DFT results

We ran r2SCAN on C3 Sb3 Ta2 Ti4 [C2/c] and found that its partial DOS of Ti 3d states at EF per eV and Ti atom is 0.87, its partial DOS of Ta 5d states at EF per eV and Ta atom is 0.53, its partial DOS of C 2p states at EF per eV and C atom is 0.077, its partial DOS of Sb 5s states at EF per eV and Sb atom is 0.019 and its partial DOS of Sb 5p states at EF per eV and Sb atom is 0.34.
When As2 Co2 Pr1 [I4/mmm] is calculated with r2SCAN, the partial DOS of Pr 5d states at EF per eV and Pr atom is 0.39, the partial DOS of Co 3d states at EF per eV and Co atom is 0.54, the partial DOS of As 4s states at EF per eV and As atom is 0.030 and the partial DOS of As 4p states at EF per eV and As atom is 0.21.
When Au1 Ni1 Rh1 Sc1 [Pmmm] is calculated with r2SCAN, the partial DOS of Sc 3d states at EF per eV and Sc atom is 0.28, the partial DOS of Ni 3d states at EF per eV and Ni atom is 1.29, the partial DOS of Rh 4d states at EF per eV and Rh atom is 0.79 and the partial DOS of Au 5d states at EF per eV and Au atom is 0.21.
When Ba1 Rh3 Zn2 [P6/mmm] is calculated with r2SCAN, the partial DOS of Ba 5d states at EF per eV and Ba atom is 0.092, the partial DOS of Rh 4d states at EF per eV and Rh atom is 1.26 and the partial DOS of Zn 3d states at EF per eV and Zn atom is 0.038.
When B1 Co2 Sc1 Si1 [I4mm] is calculated with r2SCAN, the partial DOS of Sc 3d states at EF per eV and Sc atom is 0.45, the partial DOS of Co 3d states at EF per eV and Co atom is 0.44, the partial DOS of Si 3p states at EF per eV and Si atom is 0.17 and the partial DOS of B 2p states at EF per eV and B atom is 0.11.
We ran r2SCAN on Cr1 O6 Pt1 Rh1 [P-31c] and found that its partial DOS of Pt 5d states at EF per eV and Pt atom is 0.35, its partial DOS of Cr 3d states at EF per eV and Cr atom is 1.06, its partial DOS of Rh 4d states at EF per eV and Rh atom is 0.83 and its partial DOS of O 2p states at EF per eV and O atom is 0.41.
When Pd1 Ta2 Ti1 [P4mm] is calculated with r2SCAN, the partial DOS of Ti 3d states at EF per eV and Ti atom is 0.83, the partial DOS of Ta 5d states at EF per eV and Ta atom is 0.72 and the partial DOS of Pd 4d states at EF per eV and Pd atom is 0.29.
We ran r2SCAN on Co3InSn2 [P6/mmm] and found that its partial DOS of Co 3d states at EF per eV and Co atom is 0.42, its partial DOS of In 5s states at EF per eV and In atom is 0.031, its partial DOS of In 5p states at EF per eV and In atom is 0.098, its partial DOS of Sn 5s states at EF per eV and Sn atom is 0.009 and its partial DOS of Sn 5p states at EF per eV and Sn atom is 0.17.
We ran r2SCAN on Pd4 Pt3 Zr1 [Immm] and found that its partial DOS of Zr 4d states at EF per eV and Zr atom is 0.16, its partial DOS of Pd 4d states at EF per eV and Pd atom is 0.72 and its partial DOS of Pt 5d states at EF per eV and Pt atom is 0.60.
When Pd3 Zn2 [P4/mmm] is calculated with r2SCAN, the partial DOS of Pd 4d states at EF per eV and Pd atom is 0.25 and the partial DOS of Zn 3d states at EF per eV and Zn atom is 0.006.
When Cr5FeIr6 [Immm] is calculated with r2SCAN, the partial DOS of Cr 3d states at EF per eV and Cr atom is 0.91, the partial DOS of Fe 3d states at EF per eV and Fe atom is 0.55 and the partial DOS of Ir 5d states at EF per eV and Ir atom is 0.72.
When Ca1 Ge1 Pt1 Zn2 [Imm2] is calculated with r2SCAN, the partial DOS of Ca 3d states at EF per eV and Ca atom is 0.46, the partial DOS of Pt 5d states at EF per eV and Pt atom is 0.37, the partial DOS of Zn 3d states at EF per eV and Zn atom is 0.014, the partial DOS of Ge 4s states at EF per eV and Ge atom is 0.043 and the partial DOS of Ge 4p states at EF per eV and Ge atom is 0.57.
When Au2 Ba1 Ge1 Sn1 [P4/nmm] is calculated with r2SCAN, the partial DOS of Ba 5d states at EF per eV and Ba atom is 0.50, the partial DOS of Au 5d states at EF per eV and Au atom is 0.12, the partial DOS of Sn 5s states at EF per eV and Sn atom is 0.036, the partial DOS of Sn 5p states at EF per eV and Sn atom is 0.68, the partial DOS of Ge 4s states at EF per eV and Ge atom is 0.072 and the partial DOS of Ge 4p states at EF per eV and Ge atom is 0.47.
When Os2 Zr1 [P6_3/mmc] is calculated with r2SCAN, the partial DOS of Zr 4d states at EF per eV and Zr atom is 0.66 and the partial DOS of Os 5d states at EF per eV and Os atom is 0.77.
We ran r2SCAN on Gd2FeCo2 [Immm] and found that its partial DOS of Gd 5d states at EF per eV and Gd atom is 0.47, its partial DOS of Gd 4f states at EF per eV and Gd atom is 0.014, its partial DOS of Fe 3d states at EF per eV and Fe atom is 0.63 and its partial DOS of Co 3d states at EF per eV and Co atom is 0.60.
We ran r2SCAN on Al12 Mg1 Sc3 [P4/mmm] and found that its partial DOS of Sc 3d states at EF per eV and Sc atom is 0.55 and its partial DOS of Al 3p states at EF per eV and Al atom is 0.22.
We ran r2SCAN on Pd2 Pt9 Sb1 [P4/mmm] and found that its partial DOS of Pd 4d states at EF per eV and Pd atom is 1.52, its partial DOS of Pt 5d states at EF per eV and Pt atom is 1.26, its partial DOS of Sb 5s states at EF per eV and Sb atom is 0.16 and its partial DOS of Sb 5p states at EF per eV and Sb atom is 0.17.
When Ba2 Ga3 Pt4 Zn1 [P-4m2] is calculated with r2SCAN, the partial DOS of Ba 5d states at EF per eV and Ba atom is 0.41, the partial DOS of Pt 5d states at EF per eV and Pt atom is 0.29, the partial DOS of Zn 3d states at EF per eV and Zn atom is 0.008, the partial DOS of Ga 4s states at EF per eV and Ga atom is 0.10 and the partial DOS of Ga 4p states at EF per eV and Ga atom is 0.47.
We ran r2SCAN on Ti3Pd4As4 [Pm] and found that its partial DOS of Ti 3d states at EF per eV and Ti atom is 0.45, its partial DOS of Pd 4d states at EF per eV and Pd atom is 0.087, its partial DOS of As 4s states at EF per eV and As atom is 0.004 and its partial DOS of As 4p states at EF per eV and As atom is 0.076.
When Ag1 Au1 Ba1 [P-6m2] is calculated with r2SCAN, the partial DOS of Ba 5d states at EF per eV and Ba atom is 0.39, the partial DOS of Ag 4d states at EF per eV and Ag atom is 0.022 and the partial DOS of Au 5d states at EF per eV and Au atom is 0.031.
We ran r2SCAN on Bi3 In12 Mg1 [P4/mmm] and found that its partial DOS of In 5s states at EF per eV and In atom is 0.13, its partial DOS of In 5p states at EF per eV and In atom is 0.29, its partial DOS of Bi 6s states at EF per eV and Bi atom is 0.056 and its partial DOS of Bi 6p states at EF per eV and Bi atom is 0.48.
We ran r2SCAN on Ba2 P1 Pt6 Sn1 [C2/m] and found that its partial DOS of Ba 5d states at EF per eV and Ba atom is 0.20, its partial DOS of Pt 5d states at EF per eV and Pt atom is 0.23, its partial DOS of Sn 5s states at EF per eV and Sn atom is 0.027, its partial DOS of Sn 5p states at EF per eV and Sn atom is 0.44 and its partial DOS of P 3p states at EF per eV and P atom is 0.23.
When Ag5 Sc1 Zn2 [Amm2] is calculated with r2SCAN, the partial DOS of Sc 3d states at EF per eV and Sc atom is 2.14, the partial DOS of Ag 4d states at EF per eV and Ag atom is 0.078 and the partial DOS of Zn 3d states at EF per eV and Zn atom is 0.010.
We ran r2SCAN on Y2Ru2Ge2C [C2/m] and found that its partial DOS of Y 4d states at EF per eV and Y atom is 0.64, its partial DOS of Ru 4d states at EF per eV and Ru atom is 0.64, its partial DOS of Ge 4s states at EF per eV and Ge atom is 0.028, its partial DOS of Ge 4p states at EF per eV and Ge atom is 0.25 and its partial DOS of C 2p states at EF per eV and C atom is 0.17.